{"compound": "bare W(110)", "system": "reaction C6H6N* + H2O → aniline + OH* at a full inhibitor layer of aniline (bound by aniline → C6H6N* + ½ H2; 2.0 per nm²), 1.48 nm² cell, gas at 10 Pa", "method": "transition-state theory on optB88-vdW//r²SCAN+rVV10", "remark": "r2SCAN+rVV10 missed its lab check on layers' densities and losses; a higher saddle may lie on the way; the saddle covers only part of the step; the top comes before the co-reactant splits", "log10(k_−1/s⁻¹) for the reverse step at 250 °C": 7.7, "log10 of the reaction probability per surface collision at 250 °C": -9.3}
{"compound": "Cu (111), bare", "system": "reaction C4H10O3P* + H2 → BuPO3H2 + H* at a full inhibitor layer of butylphosphonic acid (bound by BuPO3H2 → PC4H10O3* + ½ H2; 5.4 per nm²), 1.48 nm² cell, gas at 10 Pa", "method": "transition-state theory on r²SCAN+rVV10", "remark": "this method missed its lab check on layers' densities and losses; the saddle may be that of another motion; the top comes before the co-reactant splits", "log10(k_−1/s⁻¹) for the reverse step at 250 °C": 2.0, "log10 of the reaction probability per surface collision at 250 °C": -12.0}
{"compound": "Mo (110), bare", "system": "reaction C4H10N* → C4H9* + HN* at a full inhibitor layer of butylamine (bound by BuNH2 → C4H10N* + ½ H2; 5.9 per nm²), 1.54 nm² cell", "method": "transition-state theory on optB88-vdW//r²SCAN+rVV10", "remark": "r2SCAN+rVV10 missed its lab check on layers' densities and losses; the products may lie far above their lowest places; with estimated vibrations", "log10(k_−1/s⁻¹) for the reverse step at 250 °C": -0.4}
{"compound": "Ru (0001), bare", "system": "reaction [C2H3O2]* + MoCl5 → Cl* + [C2H3O2]MoCl4* at a full inhibitor layer of acetic acid (bound by AcOH → C2H3O2* + ½ H2; 7.6 per nm²), less one molecule per cell,, 1.57 nm² cell, gas at 10 Pa", "method": "transition-state theory on rev-vdW-DF2//r²SCAN+rVV10", "remark": "not checked against measurements; from a constrained structure, not a true saddle; the top may be a constrained point on the way into the layer; with estimated vibrations", "log10(k_−1/s⁻¹) for the reverse step at 400 °C": 2.5}